Computed values

TaFeGe [#62] by DFT-r2SCAN -> Ge 4p electron count per atom (filled states) 3.2, barycentre of the filled part of the Ge 4p band referenced to the Fermi energy -4.40 eV
HfTiCo2Sb2 [#6] by DFT-r2SCAN -> Hf 5d electron count per atom (filled states) 3.2, barycentre of the filled part of the Hf 5d band referenced to the valence band edge Ev -2.18 eV, Ti 3d electron count per atom (filled states) 2.9, barycentre of the filled part of the Ti 3d band referenced to the valence band edge Ev -1.39 eV, Co 3d electron count per atom (filled states) 8.1, barycentre of the filled part of the Co 3d band referenced to the valence band edge Ev -1.26 eV